Computed values

Within r2SCAN meta-GGA, Mo1 Si4 Ti1 [P4/mmm] is found to have a shear modulus μ of 136 GPa and a tensile modulus of 326 GPa.

Al1 Ni1 Sc1 Zn1 [F-43m] was studied in r2SCAN meta-GGA, where its shear modulus μ equals 53 GPa and its tensile modulus equals 139 GPa.

Within r2SCAN meta-GGA, Au3 Pt9 Sb16 Y3 Zr9 [R3] is found to have a shear modulus μ of 50 GPa and a tensile modulus of 131 GPa.

Within r2SCAN+rVV10, Rb2 S1 Se1 Te1 [Cc] is found to have a shear modulus μ of 12 GPa and a tensile modulus of 29 GPa.